{"compound": "InAlO3", "space_group": "R3c, #161", "system": "(11-20) slab, slab thickness = 10.3 Å", "method": "HISS", "remark": "doubtful: it includes the strain energy of another functional's geometry", "surface energy σ [J/m2]": 1.55}
{"compound": "YScIr", "space_group": "P-62m, #189", "method": "LDA", "remark": "doubtful: it includes the strain energy of another functional's geometry", "formation energy per atom [eV per atom]": -0.75}
{"compound": "Ti2Nb3N5", "space_group": "I4/mmm, #139", "system": "(110) slab, slab thickness = 4.3 Å", "method": "BEEF-vdW", "DOS within ~0.2 eV of E_F [states/eV per atom]": 0.644}
{"compound": "BaRhPtIn2", "space_group": "P4/nmm, #129", "system": "(100) slab, slab thickness = 9.3 Å", "method": "PBEsol", "DOS within ~0.2 eV of E_F [states/eV per atom]": 0.459}
{"compound": "Ca2RhIn8", "space_group": "P4/mmm, #123", "system": "neutral indium vacancy (V_In) (site 2 of 3), 33-atom simulation cell", "method": "r²SCAN+D3(BJ)-ATM", "DOS within ~0.4 eV of E_F [states/eV per atom]": 0.397}
{"compound": "Nb5SeO", "space_group": "Cmmm", "method": "r²SCAN+D3(BJ)", "DOS within ~0.4 eV of E_F [states/eV per atom]": 0.665}
{"compound": "AgCu2AuSn2", "space_group": "Cmcm, #63", "system": "(010) slab, slab thickness = 18.9 Å", "method": "HISS", "DOS within ~0.2 eV of E_F [states/eV per atom]": 0.261}
{"compound": "Ti3MoNi2", "space_group": "P4/mmm, #123", "system": "(110) slab, slab thickness = 4.4 Å", "method": "HSE06", "remark": "doubtful", "DOS within ~0.2 eV of E_F [states/eV per atom]": 0.733}
{"compound": "Co2HfSi2", "space_group": "I4/mmm, #139", "system": "iridium atom occupying a hafnium lattice site (Ir_Hf), site fraction 1/5", "method": "HSE12", "DOS within ~0.4 eV of E_F [states/eV per atom]": 0.276}
{"compound": "Pt6Ni5P", "space_group": "Immm, #71", "method": "PBEsol", "DOS within ~0.4 eV of E_F [states/eV per atom]": 1.311, "spin polarization near the Fermi level [%]": -37.97, "Voigt–Reuss–Hill shear modulus [GPa]": 73.51, "polycrystalline Young's modulus (Hill) [GPa]": 200.5, "maximum atom-resolved spin moment [μB]": 0.676, "polycrystalline Poisson's ratio ν (Hill average)": 0.363}
{"compound": "MgZr3N4", "space_group": "I4/mmm, #139", "system": "arsenic atom occupying a nitrogen lattice site (As_N) (next to 2 Mg and 4 Zr), site fraction 1/20", "method": "r2SCAN", "DOS within ~0.4 eV of E_F [states/eV per atom]": 0.213}
{"compound": "ScInN2", "space_group": "P-4m2, #115", "method": "r2SCAN", "lattice parameter a [Å]": 3.507, "unit-cell parameter c [Å]": 4.869}
{"compound": "Pt5GaBi", "space_group": "P4/mmm, #123", "system": "lead atom occupying a bismuth lattice site (Pb_Bi), site fraction 1/4", "method": "LDA", "remark": "doubtful: it includes the strain energy of another functional's geometry", "substitution energy E_sub [eV]": -0.11}
{"compound": "Sc2SiSe", "space_group": "Cmcm, #63", "system": "(001) slab, slab thickness = 7.4 Å", "method": "r2SCAN", "electron work function [eV]": 3.45}
{"compound": "YSc2S3", "space_group": "P-3m1, #164", "system": "(11-20) slab, slab thickness = 5.6 Å", "method": "HSE06", "DOS within ~0.2 eV of E_F [states/eV per atom]": 0.399}
{"compound": "RuNi4", "space_group": "Immm", "system": "(010) surface, 5.3 Å film", "method": "r2SCAN", "theoretical band-gap energy [eV]": 0.00}
{"compound": "CoAgAl2", "space_group": "P-3m1, #164", "method": "GAM", "DOS within ~0.2 eV of E_F [states/eV per atom]": 0.435, "spin polarization near the Fermi level [%]": -21.84, "maximum atom-resolved spin moment [μB]": 1.079}
{"compound": "BaHOBr", "space_group": "Pnma, #62", "system": "(010) slab, slab thickness = 10.8 Å", "method": "SevenNet-l3i5 (machine-learned potential)", "surface energy σ [J/m2]": 0.26}
{"compound": "CsRbAs3", "space_group": "Fmmm, #69", "method": "PBEsol+D3(BJ)", "remark": "doubtful: it includes the strain energy of another functional's geometry", "formation energy per atom [eV per atom]": -0.35}
{"compound": "CoPdNiSi6", "space_group": "P3m1", "method": "r2SCAN", "lattice parameter a [Å]": 3.826, "unit-cell parameter c [Å]": 9.701}
{"compound": "laurionite-type HPbOI", "system": "(010) slab, slab thickness = 10.4 Å", "method": "rMS-RPBEl", "ionization potential (IP) [eV]": 5.32}
{"compound": "BaCu2Si", "space_group": "Pmmn, #59", "system": "(010) slab, slab thickness = 13.1 Å", "method": "vdW-DF3-opt2", "theoretical band-gap energy [eV]": 0.00}
{"compound": "TlGeSbBr6", "space_group": "P312, #149", "system": "(11-20) slab, slab thickness = 10.7 Å", "method": "r2SCAN", "remark": "doubtful: the cells may differ in a second way, such as a distortion that only some of them made, so their differences needn't come from the stated change", "theoretical min. direct gap [eV]": 2.529}
{"compound": "Cd3HgS3Se", "space_group": "Cm, #8", "system": "gallium atom occupying a mercury lattice site (Ga_Hg), site fraction 1/4", "method": "HSE06", "remark": "doubtful: it includes the strain energy of another functional's geometry", "substitution energy E_sub [eV]": -0.08}